Computed values

formula  space group  method  result
Sc4Ag3  I4/mmm  DFT (r2SCAN)  magnetisation μ<sub>0M</sub> 0.23 T; Fermi-level spin polarization 30 %
C<sub>11</sub>H<sub>8</sub>BrNO<sub>3</sub>  P-1, No. 2  hybrid DFT (HSE06)  computed bandgap energy 2.59 eV
C<sub>12</sub>H<sub>12</sub>CoN<sub>10</sub>O<sub>2</sub>  Aea2, No. 41  r2SCAN+rVV10  formation enthalpy -0.08 eV per atom
LaPdSn<sub>3</sub>  Cmmm, No. 65  DFT (r2SCAN)  density of states at the Fermi level with spin-orbit coupling 0.28 per eV per atom